1. H/Si(100)-(2×1) (1 ML, one H per dimer atom), O atom (in C5H6F3O2; bonded to C, and to Si of the surface; accepting an H bond from O) of reacted trifluoroacetylacetone (enol) (turned into C5H6F3O2 (with H from the slab, on Si)), coverage 0.85 per nm²: HSE06 ΔSCF on r2SCAN+rVV10 geometries (remark: not checked against measurements; other products may be lower) core-level O 1s binding-energy shift (relative to O bonded to C in gaseous Htfac) -1.18 eV
2. TS geometry for migration of atomic hydrogen into Mo(110), the most weakly bound atom of an adsorbed layer of 10.7 H atoms/nm² (6 per cell), with the others left on the surface, between its most stable site on the surface and that up to 2.15 Å deep: rev-vdW-DF2 (remark: the saddle leads to a state with another adatom moved) substrate distortion energy E_dist per cell from all hydrogen atoms combined 0.42 eV
3. the reactant complex of the gas-phase ligand exchange Cu(iPr-amd) + Al(N(CH3)2)3 → Cu(N(CH3)2) + Al(N(CH3)2)2(iPr-amd), singlet; iPr-amd: N,N'-diisopropylacetamidinate: PBE0-D3(BJ)//ωB97X-D3(BJ) (remark: not checked against measurements) H(298 K) − ΣH(free reactants, 298 K) -159.2 kJ mol⁻¹
4. gaseous PtH, name: platinum monohydride: binary-encounter-Bethe (BEB) theory on G0W0 levels//ωB97X-D3(BJ) (remark: not checked against measurements) σ_ion (total, electron impact, 10 eV) 0.286 Å², σ_ion (total, electron impact, 12 eV) 1.26 Å², σ_ion (total, electron impact, 15 eV) 2.71 Å², σ_ion (total, electron impact, 20 eV) 4.66 Å², σ_ion (total, electron impact, 30 eV) 6.87 Å², σ_ion (total, electron impact, 50 eV) 8.34 Å²
5. TaN (tantalum nitride) [P-62m], I at a vacancy trap on the Ta sublattice, the lowest of the inequivalent Ta sites, I next to 3 N and 1 Ta: r²SCAN I LVM energy (lowest of 3 modes, fixed host) 15 meV, second-lowest of the three local vibrational mode energies of I (host atoms fixed) 17 meV, highest I vibrational frequency ħω in the rigid-lattice approximation 17 meV
6. α-cristobalite SiO2(101) with a surface NH2 density of 4.9 nm⁻², etch step (*O)3SiF + HCl(g) → (*O)2SiClF + *OH (HCl breaking the Si-O back bond), 1.63 nm² cell: r2SCAN+rVV10 (remark: the surface is metastable, as it has a lower form) calculated electronic gap of the starting thin slab model, counting surface states 5.26 eV, calculated E_g of the thin slab at the TS, surface states included 5.41 eV, calculated electronic gap of the thin slab model with surface-bound products, counting surface states 5.29 eV
7. Mn replacing Si at the (131) twin boundary of C54-type TiSi2, 1.37 solute atoms per nm², with a the shortest axis and c the longest: r²SCAN (remark: not checked against measurements) E_seg at the most stable site vs. the same site type in bulk TiSi2 (negative if bound) -0.79 eV
8. rutile tin dioxide, indium-gallium pair (In_Sn–Ga_Sn), charge -1, spin 1/2, about Cs symmetry, nucleus: Sn with 6 O at 2.01 to 2.16 Å, 2.16 Å from the atom with the most spin: r2SCAN on HSE06 geometries (remark: the isotropic part lacks core polarization) ¹¹⁹Sn isotropic hyperfine parameter 148 MHz, ¹¹⁹Sn dipolar hyperfine coupling T (A∥ = a_iso + 2T) 6.60 MHz
9. reaction in water in which H2O2, acting with HCl, oxidizes the Ge–Si bond of GeH3-SiH3 (a molecular model of SiGe), 3 further explicit waters, etchant at 1 mol/L, its parts already together, one-step oxidation: LC-ωPBE-D3(BJ)/SMD//B3LYP-D4 (remark: this method missed its lab check) ΔG of the reactant complex vs. separated reactants (25 °C) 31.5 kJ mol⁻¹, transition-state Gibbs free energy relative to separated reactants, Ge-O and Si-O formation, Ge-Si and O-O cleavage and 2 H transfers at 25 °C 152.9 kJ mol⁻¹, ΔG of the product complex vs. separated reactants (25 °C) -406.0 kJ mol⁻¹
10. elementary step C2H6* + * → C2H5* + H* on Ni2Al3(10-11) with Al termination: optB88-vdW//rev-vdW-DF2 (remark: the same calculation in rev-vdW-DF2 missed its lab check) E_a from the adsorbed reactant 1.10 eV, TS energy vs. gas-phase reactant 0.83 eV
11. C [Fd-3m], Al on C's site next to N on C's site, charge -2, Cs symmetry, local vibrational mode: the only one: r²SCAN fractional contribution of the defect's nitrogen atom to the kinetic energy of the mode 0.52, fraction of the mode's kinetic energy on a C atom 1.36 Å from the defect's N atom (larger fraction of 2 such atoms) 0.23, lesser of the fractional contributions to the mode kinetic energy from the 2 C neighbours 1.36 Å away from the N of the defect 0.22, angle between ⟨110⟩ and the displacement of the defect N atom 0 deg
12. α-tin monoxide [P4/nmm], vacancy-nitrogen pair (Vac_O–N_O), charge +1, C1 symmetry, atom: the defect's N, with 4 Sn as neighbours: r²SCAN highest single-atom vibrational wavenumber with all other atoms frozen 553 cm⁻¹, second-highest vibrational wavenumber from the single-atom partial Hessian (all other atoms frozen) 423 cm⁻¹, lowest vibrational wavenumber from the single-atom partial Hessian (all other atoms frozen) 417 cm⁻¹
13. cubic BN (F-43m) with Be on 6.25% of the B sites (5.3×10²¹ cm⁻³), periodic array of neutral dopants, at the undoped r2SCAN lattice, no spin-orbit coupling: LAK on r2SCAN geometries (remark: not checked against measurements) depth of E_F below the valence-band edge for rigid undoped-host bands with the same hole count 0.515 eV, g(E_F) of the undoped host in the rigid-band model at equal hole concentration 1.6e+22 per eV per cm³
14. adsorbate-free Co(0001) surface, ordered monolayer of the alcohol C12H26O (R-OH → RO* + ½ H2, R = dodecyl), 5.44 molecules per nm², 2 per cell: rev-vdW-DF2 (remark: not checked against measurements; uncertain by about 0.2 μB) spin moment change Δm_s of the FM slab on coating 0.1 μB per molecule
15. ordered Hf0.5Zr0.5O2 [Pc], titanium-aluminum pair (Ti_Hf–Al_Hf), polar orthorhombic phase, Hf and Zr in alternate (001) planes, charge 0, spin 1/2, about C1 symmetry, nucleus: Al with 6 O at 1.87 to 2.02 Å, part of the defect, 1.87 Å from the atom with the most spin: HSE (remark: a lower, rearranged state exists) quadrupole coupling constant C_Q(²⁷Al) -5.17 MHz, η 0.64, local spin population from Voronoi analysis -0.010 electrons, atomic s spin population ρ_s (PAW sphere) -0.004 electrons, site-projected net spin of p character (PAW sphere) -0.005 electrons, d-projected spin magnetization within the atom's PAW sphere -0.001 electrons
16. O3 on GaAs(110) with OH on all top Ga sites and H on all top As sites, one per site, coverage 0.74 per nm², intact: r2SCAN+rVV10 (remark: the surface is metastable, as it has a lower form; at best metastable, as a reacted form is lower in r2SCAN+rVV10; a bond of the surface opens) net atoms-in-molecules (Bader) charge on the adsorbate -1.35 e, vacuum-level change caused by the adsorbate 0.37 eV